Compound  Space group  System  Method  Remark  Result  experiment
Al5GaN4P2  P31m  -  DFT-PBEsol  -  atomic volume 13.4 Å^3/atom  -
rock-salt FRb  -  (001) surface, 14.4 Å slab  HSE06@PBE  -  valence band maximum below the vacuum level 7.46 eV  -
GeO3Ti  R-3  -  SevenNet-0 (machine-learned potential)  -  ΔHf -2.32 eV/atom  -
AlAs2GaIn2P2  P1  Sn at the In position (site 1 of 4), on 1 of 8 sublattice sites  DFT-PBEsol  -  lattice parameter along the a axis 4.098 Å; unit-cell parameter b 7.096 Å; unit-cell edge length c 14.13 Å; average bond length at the dopant site (4 nearest neighbors) 2.584 Å; per-atom volume change ΔV/V0 0.908 %  -
beta-Ga2O3  -  (110) surface, 9.0 Å slab  PBE0@PBE  doubtful: the cells may differ in a second way, such as a distortion that only some of them made, so their differences needn't come from the stated change  EA 4.39 eV  Ga2O3 (C2/m): electron affinity 4 eV
α-Ge3N4  -  neutral N-site vacancy (site 4 of 4), 28-atom cell, Ge-rich growth conditions  DFT-PBE  -  energy of formation 2.55 eV  -
GaIn3Sb4  Pm  -  BLYP  doubtful: it includes the strain energy of another functional's geometry  ΔHf -0.15 eV/atom  -
luzonite-type Ga3InP4  -  -  AM05  -  mixing energy relative to GaP and InP in the F-43m structure 21.53 meV atom⁻¹  -